Task: estimate the PET-OMat-S (machine-learned potential) result for tetragonal Mo₂Cu₃ in P4/nmm, #129.
Answer: elastic stiffness c44 15.45 GPa, VRH Poisson's ratio 0.439, speed of sound (longitudinal, polycrystalline) 4.668 km/s, S-wave velocity of the polycrystalline material 1.541 km/s and elastic Debye temperature θD 219.7 K

Task: estimate the SOGGA result for TiCu2Al in Fm-3m.
Answer: elastic stiffness c44 114.8 GPa, VRH Poisson's ratio 0.306, speed of sound (longitudinal, polycrystalline) 6.158 km/s, S-wave velocity of the polycrystalline material 3.256 km/s and elastic Debye temperature θD 459.1 K

Q: What does PET-MAD-S 1.6 (machine-learned potential) give for hexagonal LaAgPb in P6₃mc, #186?
A: The elastic stiffness c44 is 33.94 GPa, the VRH Poisson's ratio is 0.309, the speed of sound (longitudinal, polycrystalline) is 3.222 km/s, the S-wave velocity of the polycrystalline material is 1.694 km/s and the elastic Debye temperature θD is 186.7 K.

Task: estimate the PET-OMat-S (machine-learned potential) result for hexagonal HgZnSSe in P6₃mc, #186.
Answer: elastic stiffness c44 19.51 GPa, VRH Poisson's ratio 0.319, speed of sound (longitudinal, polycrystalline) 3.599 km/s, S-wave velocity of the polycrystalline material 1.854 km/s and elastic Debye temperature θD 210.8 K

Task: estimate the MACE-MPA-0 (machine-learned potential) result for Hf2GaN in R3m.
Answer: elastic stiffness c44 85.92 GPa, VRH Poisson's ratio 0.270, speed of sound (longitudinal, polycrystalline) 4.551 km/s, S-wave velocity of the polycrystalline material 2.557 km/s and elastic Debye temperature θD 339.0 K

Q: What does PET-OMat-S (machine-learned potential) give for trigonal BiCo₂F₉ in P321, #150?
A: The elastic stiffness c44 is 35.93 GPa and the VRH Poisson's ratio is 0.221.

Task: estimate the PET-OMat-S (machine-learned potential) result for tetragonal Pt₅Pd in P4/mmm, #123.
Answer: elastic stiffness c44 69.47 GPa, VRH Poisson's ratio 0.411, speed of sound (longitudinal, polycrystalline) 3.877 km/s, S-wave velocity of the polycrystalline material 1.505 km/s and elastic Debye temperature θD 203.5 K

Task: estimate the PET-OMat-S (machine-learned potential) result for tetragonal MgPd₅Sn in P4/mmm, #123.
Answer: elastic stiffness c44 62.80 GPa, VRH Poisson's ratio 0.354, speed of sound (longitudinal, polycrystalline) 4.302 km/s, S-wave velocity of the polycrystalline material 2.043 km/s and elastic Debye temperature θD 264.1 K

Q: What does PET-MAD-S 1.6 (machine-learned potential) give for trigonal ordered GaP₀.₅Sb₀.₅ in P3m1, #156?
A: The elastic stiffness c44 is 30.69 GPa, the VRH Poisson's ratio is 0.250, the HV (empirical estimate) is 5.486 GPa, the speed of sound (longitudinal, polycrystalline) is 4.685 km/s, the S-wave velocity of the polycrystalline material is 2.705 km/s and the elastic Debye temperature θD is 308.1 K.

Task: estimate the PET-OMat-S (machine-learned potential) result for tetragonal Fe₃PtNi₁₂ in P4/mmm, #123.
Answer: elastic stiffness c44 126.5 GPa, VRH Poisson's ratio 0.284, speed of sound (longitudinal, polycrystalline) 5.575 km/s, S-wave velocity of the polycrystalline material 3.062 km/s and elastic Debye temperature θD 452.9 K

Task: estimate the SevenNet-0 (machine-learned potential) result for β2-Na₂UF₆.
Answer: elastic stiffness c44 21.98 GPa, VRH Poisson's ratio 0.283, speed of sound (longitudinal, polycrystalline) 3.608 km/s, S-wave velocity of the polycrystalline material 1.984 km/s and elastic Debye temperature θD 278.1 K

Task: estimate the PET-OMat-S (machine-learned potential) result for rhombohedral La₂Ni₁₇ in R3̄m, #166.
Answer: elastic stiffness c44 61.82 GPa, VRH Poisson's ratio 0.301, speed of sound (longitudinal, polycrystalline) 5.239 km/s, S-wave velocity of the polycrystalline material 2.797 km/s and elastic Debye temperature θD 396.2 K

Task: estimate the PET-OMat-S (machine-learned potential) result for tetragonal Sc₃NiZn₂ in P4/mmm, #123.
Answer: elastic stiffness c44 49.19 GPa, VRH Poisson's ratio 0.291, speed of sound (longitudinal, polycrystalline) 5.119 km/s, S-wave velocity of the polycrystalline material 2.778 km/s and elastic Debye temperature θD 353.5 K

Task: estimate the PET-OMat-S (machine-learned potential) result for tetragonal MnIrCoAl in P4/nmm, #129.
Answer: elastic stiffness c44 116.5 GPa, VRH Poisson's ratio 0.318, speed of sound (longitudinal, polycrystalline) 5.373 km/s, S-wave velocity of the polycrystalline material 2.774 km/s and elastic Debye temperature θD 393.3 K

Task: estimate the SevenNet-0 (machine-learned potential) result for tetragonal Cu₈Pb in I4/mmm, #139.
Answer: elastic stiffness c44 29.99 GPa and VRH Poisson's ratio 0.418

Task: estimate the PBEsol+D3(BJ) result for CClP in I4mm (at 1.5 GPa).
Answer: elastic stiffness c44 -5.25 GPa